Relaxed structures from a DFT study of the etch step (*Ge)(*Si)GeF2 + HF(g) → (*Si)GeF3 + *GeH (HF breaking the Ge-Ge back bond; once the site has reacted with 1 HF) on Si0.5Ge0.5(100)-(2×1), with one H on each dimer atom

They can include metastable forms, forms that only their symmetry keeps from distorting, and reference structures, such as a clean host or a free molecule. Many lattices were held, and may come from another functional. Learned potentials proposed many of the starting structures, and made any amorphous part.

A slab (3 F, 28 Ge, 25 H and 28 Si atoms), relaxed in r2SCAN+rVV10 with the first 32 atoms held:
84
Lattice="11.0667 0 0 0 11.0667 0 0 0 25" pbc="T T F"
H 3.598 0.842 6.015
H 9.121 0.841 6.005
H 4.704 1.916 6.021
H 10.257 1.954 6.036
H 0.807 3.582 6.037
H 6.372 3.599 6.016
H 1.93 4.685 6.029
H 7.483 4.721 6.046
H 9.133 6.326 6.044
H 3.584 6.371 6
H 4.724 7.489 6.036
H 10.237 7.505 6.044
H 0.831 9.102 6.049
H 6.342 9.119 6.042
H 1.928 10.234 6.016
H 7.467 10.225 6.018
Ge 2.767 0 6.959
Ge 8.3 0 6.959
Si 0 2.767 6.959
Ge 5.533 2.767 6.959
Ge 2.767 5.533 6.959
Si 8.3 5.533 6.959
Si 0 8.3 6.959
Si 5.533 8.3 6.959
Si 1.383 1.383 8.343
Ge 6.917 1.383 8.343
Si 4.15 4.15 8.343
Ge 9.683 4.15 8.343
Si 1.383 6.917 8.343
Si 6.917 6.917 8.343
Ge 4.15 9.683 8.343
Ge 9.683 9.683 8.343
Si 2.73 2.793 9.672
Si 0.05 5.528 9.707
Ge 5.529 5.536 9.729
Ge 2.755 8.276 9.747
Si 8.277 8.291 9.686
Si 5.531 11.053 9.72
Ge 11.058 0.05 9.767
Ge 8.327 2.748 9.792
Ge 4.098 1.374 11.031
Ge 9.691 6.923 11.035
Si 1.371 4.123 11.099
Si 6.931 4.169 11.074
Si 1.398 9.705 11.059
Ge 6.908 9.66 11.127
Si 9.711 1.408 11.237
Ge 4.154 6.916 11.238
Ge 5.527 2.783 12.39
Si 8.278 5.552 12.373
Ge 0.024 8.372 12.437
Si 2.717 11.04 12.412
Si 0.052 2.791 12.556
Ge 2.733 5.436 12.609
Si 5.575 8.303 12.617
Ge 8.307 11.051 12.602
Si 1.425 1.329 13.843
Si 4.162 9.808 13.804
Ge 6.832 1.431 13.937
Ge 9.625 4.223 13.853
Si 6.978 6.825 13.865
Ge 1.268 6.894 13.932
Si 9.737 9.651 13.924
Ge 4.228 4.068 13.998
Si 5.005 0.465 15.141
Si 10.467 6.059 15.143
Ge 8.764 7.814 15.135
Ge 2.912 8.243 15.109
Si 11.021 0.081 15.193
Ge 3.25 2.17 15.184
Ge 7.773 3.316 15.166
Si 6.068 5.074 15.159
F 4.207 7.159 15.623
H 10.083 1.048 15.835
H 0.71 10.453 16.265
H 5.36 0.013 16.515
H 2.838 2.471 16.635
H 8.215 2.955 16.602
F 2.344 5.177 16.628
H 5.807 5.419 16.579
H 10.798 5.673 16.559
H 8.356 8.165 16.581
F 2.387 8.809 16.678
H 1.451 5.386 16.792

A slab (3 F, 28 Ge, 25 H and 28 Si atoms), relaxed in r2SCAN+rVV10 with the first 32 atoms held:
84
Lattice="11.0667 0 0 0 11.0667 0 0 0 25" pbc="T T F"
H 3.598 0.842 6.015
H 9.121 0.841 6.005
H 4.704 1.916 6.021
H 10.257 1.954 6.036
H 0.807 3.582 6.037
H 6.372 3.599 6.016
H 1.93 4.685 6.029
H 7.483 4.721 6.046
H 9.133 6.326 6.044
H 3.584 6.371 6
H 4.724 7.489 6.036
H 10.237 7.505 6.044
H 0.831 9.102 6.049
H 6.342 9.119 6.042
H 1.928 10.234 6.016
H 7.467 10.225 6.018
Ge 2.767 0 6.959
Ge 8.3 0 6.959
Si 0 2.767 6.959
Ge 5.533 2.767 6.959
Ge 2.767 5.533 6.959
Si 8.3 5.533 6.959
Si 0 8.3 6.959
Si 5.533 8.3 6.959
Si 1.383 1.383 8.343
Ge 6.917 1.383 8.343
Si 4.15 4.15 8.343
Ge 9.683 4.15 8.343
Si 1.383 6.917 8.343
Si 6.917 6.917 8.343
Ge 4.15 9.683 8.343
Ge 9.683 9.683 8.343
Si 2.73 2.791 9.673
Si 0.05 5.527 9.706
Ge 5.535 5.532 9.727
Ge 2.756 8.277 9.748
Si 8.275 8.292 9.684
Si 5.529 11.054 9.722
Ge 11.061 0.05 9.768
Ge 8.332 2.744 9.793
Ge 4.09 1.368 11.037
Ge 9.685 6.919 11.028
Si 1.369 4.121 11.098
Si 6.934 4.165 11.072
Si 1.401 9.707 11.063
Ge 6.912 9.663 11.126
Si 9.717 1.406 11.243
Ge 4.162 6.917 11.232
Ge 5.531 2.776 12.383
Si 8.278 5.55 12.371
Ge 0.015 8.371 12.424
Si 2.712 11.036 12.434
Si 0.058 2.789 12.564
Ge 2.738 5.438 12.597
Si 5.58 8.304 12.614
Ge 8.315 11.043 12.607
Si 4.177 9.802 13.814
Si 1.419 1.328 13.873
Ge 6.838 1.432 13.934
Ge 9.627 4.225 13.852
Si 6.982 6.828 13.862
Ge 1.271 6.902 13.908
Si 9.748 9.646 13.931
Ge 4.231 4.066 13.985
Si 5.014 0.471 15.146
Si 6.068 5.076 15.148
Si 10.481 6.066 15.13
Ge 8.769 7.812 15.136
Ge 2.878 8.269 15.105
Si 10.941 0.145 15.206
Ge 3.256 2.174 15.192
Ge 7.775 3.32 15.165
H 9.91 1.128 15.639
F 4.047 7.126 15.774
H 0.518 10.63 16.407
H 5.374 0.021 16.52
H 10.839 5.696 16.544
H 2.884 2.506 16.647
H 8.204 2.97 16.606
H 5.798 5.431 16.564
H 8.361 8.155 16.583
F 2.26 8.952 16.593
F 0.282 3.14 16.745
H 0.07 4.048 16.725

A slab (3 F, 28 Ge, 25 H and 28 Si atoms), relaxed in r2SCAN+rVV10 with the first 32 atoms held:
84
Lattice="11.0667 0 0 0 11.0667 0 0 0 25" pbc="T T F"
H 3.598 0.842 6.015
H 9.121 0.841 6.005
H 4.704 1.916 6.021
H 10.257 1.954 6.036
H 0.807 3.582 6.037
H 6.372 3.599 6.016
H 1.93 4.685 6.029
H 7.483 4.721 6.046
H 9.133 6.326 6.044
H 3.584 6.371 6
H 4.724 7.489 6.036
H 10.237 7.505 6.044
H 0.831 9.102 6.049
H 6.342 9.119 6.042
H 1.928 10.234 6.016
H 7.467 10.225 6.018
Ge 2.767 0 6.959
Ge 8.3 0 6.959
Si 0 2.767 6.959
Ge 5.533 2.767 6.959
Ge 2.767 5.533 6.959
Si 8.3 5.533 6.959
Si 0 8.3 6.959
Si 5.533 8.3 6.959
Si 1.383 1.383 8.343
Ge 6.917 1.383 8.343
Si 4.15 4.15 8.343
Ge 9.683 4.15 8.343
Si 1.383 6.917 8.343
Si 6.917 6.917 8.343
Ge 4.15 9.683 8.343
Ge 9.683 9.683 8.343
Si 2.73 2.793 9.669
Si 0.049 5.531 9.705
Ge 5.533 5.533 9.73
Ge 2.755 8.275 9.747
Si 8.278 8.292 9.684
Si 5.535 11.051 9.72
Ge 11.06 0.048 9.77
Ge 8.33 2.743 9.792
Ge 4.097 1.37 11.026
Ge 9.687 6.922 11.033
Si 1.369 4.125 11.092
Si 6.935 4.167 11.073
Si 1.396 9.698 11.065
Ge 6.918 9.662 11.128
Si 9.71 1.401 11.242
Ge 4.159 6.92 11.237
Ge 5.532 2.775 12.381
Si 8.28 5.55 12.371
Ge 0.012 8.37 12.441
Si 2.72 11.035 12.411
Si 0.048 2.797 12.545
Ge 2.734 5.441 12.599
Si 5.591 8.299 12.615
Ge 8.316 11.036 12.621
Si 1.421 1.334 13.826
Ge 9.637 4.235 13.85
Si 4.189 9.816 13.798
Ge 6.835 1.433 13.937
Si 6.998 6.832 13.868
Ge 1.24 6.874 13.927
Ge 4.238 4.074 13.979
Si 9.74 9.632 13.96
Ge 2.906 8.243 15.047
Si 5.003 0.481 15.149
Si 6.079 5.074 15.143
Si 10.991 0.132 15.186
Ge 3.241 2.184 15.167
Ge 7.784 3.319 15.156
Si 10.484 6.023 15.201
Ge 8.783 7.783 15.175
H 10.02 1.129 15.727
F 4.093 7.109 15.695
H 0.659 10.62 16.333
H 5.348 0.028 16.526
H 2.817 2.515 16.613
H 8.208 2.964 16.599
H 5.804 5.421 16.561
H 10.848 5.567 16.567
H 8.328 8.144 16.599
F 2.381 8.904 16.627
H 0.928 8.502 17.182
F 0.039 8.22 17.333

A slab (3 F, 28 Ge, 25 H and 28 Si atoms), relaxed in r2SCAN+rVV10 with the first 32 atoms held:
84
Lattice="11.0667 0 0 0 11.0667 0 0 0 25" pbc="T T F"
H 3.598 0.842 6.015
H 9.121 0.841 6.006
H 4.704 1.916 6.021
H 10.257 1.954 6.036
H 0.807 3.582 6.037
H 6.372 3.599 6.017
H 1.93 4.685 6.029
H 7.483 4.721 6.046
H 9.133 6.326 6.044
H 3.584 6.371 6
H 4.724 7.488 6.036
H 10.237 7.505 6.044
H 0.831 9.102 6.049
H 6.342 9.119 6.042
H 1.928 10.234 6.017
H 7.467 10.225 6.018
Ge 2.767 0 6.959
Ge 8.3 0 6.959
Si 0 2.767 6.959
Ge 5.533 2.767 6.959
Ge 2.767 5.533 6.959
Si 8.3 5.533 6.959
Si 0 8.3 6.959
Si 5.533 8.3 6.959
Si 1.383 1.383 8.343
Ge 6.917 1.383 8.343
Si 4.15 4.15 8.343
Ge 9.683 4.15 8.343
Si 1.383 6.917 8.343
Si 6.917 6.917 8.343
Ge 4.15 9.683 8.343
Ge 9.683 9.683 8.343
Si 2.732 2.782 9.694
Si 0.054 5.52 9.706
Ge 5.531 5.541 9.726
Ge 2.756 8.278 9.747
Si 8.269 8.292 9.669
Si 5.532 11.049 9.724
Ge -0.001 0.053 9.765
Ge 8.331 2.744 9.791
Ge 9.653 6.9 10.997
Ge 4.086 1.328 11.068
Si 1.386 4.139 11.122
Si 6.925 4.164 11.063
Si 1.378 9.684 11.062
Ge 6.933 9.672 11.121
Si 9.724 1.411 11.238
Ge 4.167 6.93 11.236
Ge 5.518 2.788 12.374
Si 8.275 5.535 12.369
Ge 11.014 8.355 12.376
Si 2.688 10.975 12.473
Si 0.06 2.791 12.565
Ge 2.739 5.492 12.627
Si 5.624 8.297 12.605
Ge 8.326 11.059 12.613
Si 4.263 9.81 13.83
Si 1.418 1.318 13.866
Ge 6.872 1.486 13.913
Ge 9.657 4.249 13.857
Si 7.009 6.827 13.873
Ge 1.211 6.946 13.87
Si 9.732 9.633 13.927
Ge 4.237 4.095 13.979
H 1.927 8.054 14.671
Si 5.061 0.541 15.12
Ge 3.26 2.195 15.16
Ge 7.811 3.343 15.163
Si 6.085 5.076 15.154
Si 10.51 6.061 15.166
Ge 8.786 7.795 15.162
Si 0.028 11.047 15.212
Ge 3.879 8.435 15.749
F 3.627 6.703 15.755
H 10.212 0.869 16.023
H 0.881 10.257 16.14
H 5.39 0.099 16.502
H 10.897 5.652 16.544
F 5.473 8.414 16.472
H 2.857 2.511 16.615
H 8.222 2.959 16.601
H 5.807 5.44 16.565
H 8.351 8.161 16.592
F 2.882 8.968 17.06
